Simulation summary

reaction Al(CH3CH(CH2)CH3)2(CH3)* → Al(CH3CH(CH2)CH3)2* + CH3* on Al-terminated Al3Ta(110) | harmonic transition-state theory on r2SCAN+rVV10//rev-vdW-DF2 (remark: the same calculation in rev-vdW-DF2 missed its lab check on barriers; a bond is so stretched that an adsorbate may be little more than its pieces) | log10 of the rate constant of the forward reaction in s⁻¹ at 200 °C 7.9 | log10 of the rate constant of the forward reaction in s⁻¹ at 300 °C 8.8 | log10 of the rate constant of the forward reaction in s⁻¹ at 400 °C 9.4
a-InGaZnO (In:Ga:Zn = 1:1:4), H atom (neighbours Zn at 1.77 Å (which has 4 O), Zn at 2.02 Å (4 O), In at 2.41 Å (5 O); nearest O at 2.36 and 2.50 Å) at interstitial H (charge 0; as H on metal; nearest metals Zn at 1.8 Å, Zn at 2.0 Å, In at 2.4 Å, Zn at 2.6 Å and In at 3.0 Å) | r2SCAN (remark: a learned potential made the glass; the structure isn't a minimum in HSE06; this form is never the stable one in HSE06) | integrated s spin density within the atom's PAW sphere 0.152 electrons